1. SiH₃SiH₂ adsorbate on the Si-terminated (011) surface of IrSi (axis setting b < a < c) precovered with 5.1 F atoms per nm², slab cell with a surface area of 1.57 nm²: rev-vdW-DF2 (remark: a bond is so stretched that an adsorbate may be little more than its pieces) shortest bond from adsorbate Si to surface Ir 2.36 Å, shortest bond from adsorbate H to surface Ir 1.64 Å, longest Si-H bond length within the adsorbate 1.75 Å, Si-Si bond length within the adsorbate 2.34 Å
2. SiF₂(ads) on Ir(100): rev-vdW-DF2 shortest bond from adsorbate Si to surface Ir 2.37 Å, F-Si bond length within the adsorbate 1.60 Å